Simulation summary

r2SCAN+rVV10 gives a neutral copper-site vacancy in monoclinic Cu$_{2}$HgGeTe$_{2}$S$_{2}$ (C2) (Cu-rich) a formation enthalpy of 0.17 eV.
r2SCAN+rVV10 predicts that tetragonal CuAlTe$_{2}$ (copper aluminum telluride) (I$\bar{4}$2d) (elements: metals) has a lowest antisite pair formation energy of 0.98 eV.
r2SCAN gives the (011) surface of Fe5Ni6Ga (Immm) an E$_{vac}$ − E$_{F}$ of 4.42 eV.
r2SCAN+U predicts that triclinic GaVO$_{3}$ (gallium vanadium oxide) (P$\bar{1}$) has an average volume per atom of 10.9 Å³/atom.
r2SCAN+rVV10, against HSE06's band edges predicts that germanium at the nitrogen position in triclinic C$_{3}$H$_{3}$O$_{3}$N$_{7}$ (P$\bar{1}$) has a donor depth below E$_{c}$ of 3.05 eV, an acceptor ionization energy ΔE$_{A}$ from the valence band edge of 3.43 eV and an energy separation between the deepest defect level and the nearest band edge of 1.20 eV.
r2SCAN gives monoclinic Ga$_{4}$TiO$_{8}$ (gallium titanium oxide) (C2/m) an E$_{form}$ of -2.36 eV/atom.
r2SCAN gives the (116) surface of HfNi2Si2 (I4/mmm) (no spin) an E$_{vac}$ − E$_{F}$ of 4.32 eV.
r2SCAN predicts that tetragonal V$_{7}$Sn intermetallic (I4/mmm) has an A({001})/A$_{total}$ from the Wulff construction of 20.7 %.